Task: estimate the r2SCAN+rVV10 result for Ge–Si–Te–Se glass (31 at.% Ge, 22 at.% Si, 30 at.% Te and 17 at.% Se) (remark: a learned potential made the glass).
Answer: constant-volume specific heat (harmonic approximation, 500 K) 0.301 J/g·K and constant-volume specific heat (harmonic approximation, 600 K) 0.304 J/g·K

Q: What does r2SCAN give for non-crystalline Fe–Nb–B (72 at.% Fe, 16 at.% Nb and 12 at.% B) (remark: a learned potential made the glass)?
A: The constant-volume specific heat (harmonic approximation, 500 K) is 0.423 J/g·K and the constant-volume specific heat (harmonic approximation, 600 K) is 0.429 J/g·K.

Task: estimate the r2SCAN+rVV10 result for titanium hafnium germanium oxide glass (Ti0.58Hf0.37Ge0.05O2) (remark: a learned potential made the glass).
Answer: constant-volume specific heat (harmonic approximation, 500 K) 0.509 J/g·K and constant-volume specific heat (harmonic approximation, 600 K) 0.528 J/g·K

Q: What does r2SCAN give for non-crystalline Fe–Co–B (61 at.% Fe, 27 at.% Co and 12 at.% B) (remark: a learned potential made the glass)?
A: The constant-volume specific heat (harmonic approximation, 500 K) is 0.465 J/g·K and the constant-volume specific heat (harmonic approximation, 600 K) is 0.472 J/g·K.

Q: What does r2SCAN+rVV10 give for Zn-In-Ga-O glass (cation ratio Zn:In:Ga = 67:20:13) (remark: a learned potential made the glass)?
A: The constant-volume specific heat (harmonic approximation, 100 K) is 0.216 J/g·K, the constant-volume specific heat (harmonic approximation, 150 K) is 0.305 J/g·K, the constant-volume specific heat (harmonic approximation, 200 K) is 0.373 J/g·K, the constant-volume specific heat (harmonic approximation, 250 K) is 0.421 J/g·K, the constant-volume specific heat (harmonic approximation, 300 K) is 0.456 J/g·K and the constant-volume specific heat (harmonic approximation, 400 K) is 0.498 J/g·K.

Task: estimate the r2SCAN+rVV10 result for amorphous Ge32Si29Te39 (remark: a learned potential made the glass).
Answer: constant-volume specific heat (harmonic approximation, 100 K) 0.192 J/g·K, constant-volume specific heat (harmonic approximation, 150 K) 0.235 J/g·K, constant-volume specific heat (harmonic approximation, 200 K) 0.259 J/g·K, constant-volume specific heat (harmonic approximation, 250 K) 0.274 J/g·K, constant-volume specific heat (harmonic approximation, 300 K) 0.283 J/g·K and constant-volume specific heat (harmonic approximation, 400 K) 0.293 J/g·K

Task: estimate the r2SCAN+rVV10 result for SiAlBON glass (24.1 at.% Si, 10 at.% Al, 6 at.% B, 34.7 at.% O and 25.1 at.% N) (remark: a learned potential made the glass).
Answer: constant-volume specific heat (harmonic approximation, 100 K) 0.217 J/g·K, constant-volume specific heat (harmonic approximation, 150 K) 0.376 J/g·K, constant-volume specific heat (harmonic approximation, 200 K) 0.518 J/g·K, constant-volume specific heat (harmonic approximation, 250 K) 0.641 J/g·K, constant-volume specific heat (harmonic approximation, 300 K) 0.744 J/g·K and constant-volume specific heat (harmonic approximation, 400 K) 0.900 J/g·K

Task: estimate the r2SCAN+rVV10 result for Ge–Si–Sb–Se glass (27 at.% Ge, 22 at.% Si, 12 at.% Sb and 39 at.% Se) (remark: a learned potential made the glass).
Answer: constant-volume specific heat (harmonic approximation, 500 K) 0.339 J/g·K and constant-volume specific heat (harmonic approximation, 600 K) 0.342 J/g·K

Q: What does r2SCAN+rVV10 give for titanium niobium lead oxide glass (Nb/(Ti+Nb+Pb) = 0.09, Pb/(Ti+Nb+Pb) = 0.06) (remark: a learned potential made the glass)?
A: The constant-volume specific heat (harmonic approximation, 500 K) is 0.704 J/g·K and the constant-volume specific heat (harmonic approximation, 600 K) is 0.730 J/g·K.

Q: What does r2SCAN+rVV10 give for Ga–Te–Se glass (13 at.% Ga, 69 at.% Te and 18 at.% Se) (remark: a learned potential made the glass)?
A: The constant-volume specific heat (harmonic approximation, 500 K) is 0.222 J/g·K and the constant-volume specific heat (harmonic approximation, 600 K) is 0.222 J/g·K.

Q: What does r2SCAN+rVV10 give for Ge–Sb–Te glass (26 at.% Ge, 43 at.% Sb and 31 at.% Te) (remark: a learned potential made the glass)?
A: The constant-volume specific heat (harmonic approximation, 500 K) is 0.223 J/g·K and the constant-volume specific heat (harmonic approximation, 600 K) is 0.223 J/g·K.

Task: estimate the r2SCAN+rVV10 result for indium tin aluminum oxide glass (Sn/(In+Sn+Al) = 0.32, Al/(In+Sn+Al) = 0.25) (remark: a learned potential made the glass).
Answer: constant-volume specific heat (harmonic approximation, 100 K) 0.167 J/g·K, constant-volume specific heat (harmonic approximation, 150 K) 0.251 J/g·K, constant-volume specific heat (harmonic approximation, 200 K) 0.319 J/g·K, constant-volume specific heat (harmonic approximation, 250 K) 0.370 J/g·K, constant-volume specific heat (harmonic approximation, 300 K) 0.409 J/g·K and constant-volume specific heat (harmonic approximation, 400 K) 0.458 J/g·K

Task: estimate the r2SCAN+rVV10 result for B–C glass (69 at.% B and 31 at.% C, density 2.101 g/cm³) (remark: a learned potential made the glass).
Answer: constant-volume specific heat (harmonic approximation, 100 K) 0.172 J/g·K, constant-volume specific heat (harmonic approximation, 150 K) 0.393 J/g·K, constant-volume specific heat (harmonic approximation, 200 K) 0.638 J/g·K, constant-volume specific heat (harmonic approximation, 250 K) 0.871 J/g·K, constant-volume specific heat (harmonic approximation, 300 K) 1.08 J/g·K and constant-volume specific heat (harmonic approximation, 400 K) 1.40 J/g·K

Q: What does r2SCAN+rVV10 give for tantalum hafnium titanium germanium oxide glass (Hf/(Ta+Hf+Ti+Ge) = 0.28, Ti/(Ta+Hf+Ti+Ge) = 0.21, Ge/(Ta+Hf+Ti+Ge) = 0.2) (remark: a learned potential made the glass)?
A: The constant-volume specific heat (harmonic approximation, 100 K) is 0.145 J/g·K, the constant-volume specific heat (harmonic approximation, 150 K) is 0.216 J/g·K, the constant-volume specific heat (harmonic approximation, 200 K) is 0.272 J/g·K, the constant-volume specific heat (harmonic approximation, 250 K) is 0.315 J/g·K, the constant-volume specific heat (harmonic approximation, 300 K) is 0.348 J/g·K and the constant-volume specific heat (harmonic approximation, 400 K) is 0.391 J/g·K.

Task: estimate the r2SCAN+rVV10 result for zinc silicon oxide glass (Si/(Zn+Si) = 0.27) (remark: a learned potential made the glass).
Answer: constant-volume specific heat (harmonic approximation, 500 K) 0.651 J/g·K and constant-volume specific heat (harmonic approximation, 600 K) 0.676 J/g·K

Task: estimate the r2SCAN+rVV10 result for hafnium zirconium aluminum oxide glass (Zr/(Hf+Zr+Al) = 0.25, Al/(Hf+Zr+Al) = 0.08) (remark: a learned potential made the glass).
Answer: constant-volume specific heat (harmonic approximation, 500 K) 0.373 J/g·K and constant-volume specific heat (harmonic approximation, 600 K) 0.386 J/g·K

Q: What does r2SCAN+rVV10 give for Ge–As–Se glass (5 at.% Ge, 36 at.% As and 59 at.% Se) (remark: a learned potential made the glass)?
A: The constant-volume specific heat (harmonic approximation, 100 K) is 0.223 J/g·K, the constant-volume specific heat (harmonic approximation, 150 K) is 0.267 J/g·K, the constant-volume specific heat (harmonic approximation, 200 K) is 0.288 J/g·K, the constant-volume specific heat (harmonic approximation, 250 K) is 0.300 J/g·K, the constant-volume specific heat (harmonic approximation, 300 K) is 0.306 J/g·K and the constant-volume specific heat (harmonic approximation, 400 K) is 0.313 J/g·K.

Task: estimate the r2SCAN+rVV10 result for AlHfON glass (29.1 at.% Al, 10.8 at.% Hf, 49.9 at.% O and 10.2 at.% N) (remark: a learned potential made the glass).
Answer: constant-volume specific heat (harmonic approximation, 100 K) 0.151 J/g·K, constant-volume specific heat (harmonic approximation, 150 K) 0.249 J/g·K, constant-volume specific heat (harmonic approximation, 200 K) 0.336 J/g·K, constant-volume specific heat (harmonic approximation, 250 K) 0.407 J/g·K, constant-volume specific heat (harmonic approximation, 300 K) 0.462 J/g·K and constant-volume specific heat (harmonic approximation, 400 K) 0.536 J/g·K

Task: estimate the r2SCAN+rVV10 result for zirconium yttrium oxide glass (Y/(Zr+Y) = 0.07) (remark: a learned potential made the glass).
Answer: constant-volume specific heat (harmonic approximation, 100 K) 0.175 J/g·K, constant-volume specific heat (harmonic approximation, 150 K) 0.279 J/g·K, constant-volume specific heat (harmonic approximation, 200 K) 0.359 J/g·K, constant-volume specific heat (harmonic approximation, 250 K) 0.418 J/g·K, constant-volume specific heat (harmonic approximation, 300 K) 0.460 J/g·K and constant-volume specific heat (harmonic approximation, 400 K) 0.512 J/g·K

Task: estimate the r2SCAN result for amorphous Zr80Co20 (remark: a learned potential made the glass).
Answer: constant-volume specific heat (harmonic approximation, 100 K) 0.215 J/g·K, constant-volume specific heat (harmonic approximation, 150 K) 0.254 J/g·K, constant-volume specific heat (harmonic approximation, 200 K) 0.270 J/g·K, constant-volume specific heat (harmonic approximation, 250 K) 0.278 J/g·K, constant-volume specific heat (harmonic approximation, 300 K) 0.283 J/g·K and constant-volume specific heat (harmonic approximation, 400 K) 0.288 J/g·K

Task: estimate the r2SCAN+rVV10 result for amorphous Sn57In22Zn11Ga10 oxide (remark: a learned potential made the glass).
Answer: constant-volume specific heat (harmonic approximation, 500 K) 0.453 J/g·K and constant-volume specific heat (harmonic approximation, 600 K) 0.468 J/g·K

Q: What does r2SCAN+rVV10 give for P–Te–Se glass (5 at.% P, 52 at.% Te and 43 at.% Se) (remark: a learned potential made the glass)?
A: The constant-volume specific heat (harmonic approximation, 100 K) is 0.192 J/g·K, the constant-volume specific heat (harmonic approximation, 150 K) is 0.216 J/g·K, the constant-volume specific heat (harmonic approximation, 200 K) is 0.227 J/g·K, the constant-volume specific heat (harmonic approximation, 250 K) is 0.233 J/g·K, the constant-volume specific heat (harmonic approximation, 300 K) is 0.236 J/g·K and the constant-volume specific heat (harmonic approximation, 400 K) is 0.240 J/g·K.

Q: What does r2SCAN give for non-crystalline Co–Zr–Cr (73 at.% Co, 20 at.% Zr and 7 at.% Cr) (remark: a learned potential made the glass)?
A: The constant-volume specific heat (harmonic approximation, 500 K) is 0.375 J/g·K and the constant-volume specific heat (harmonic approximation, 600 K) is 0.377 J/g·K.

Q: What does r2SCAN+rVV10 give for silicon lanthanum barium potassium oxide glass (La/(Si+La+Ba+K) = 0.11, Ba/(Si+La+Ba+K) = 0.08, K/(Si+La+Ba+K) = 0.06) (remark: a learned potential made the glass)?
A: The constant-volume specific heat (harmonic approximation, 500 K) is 0.715 J/g·K and the constant-volume specific heat (harmonic approximation, 600 K) is 0.756 J/g·K.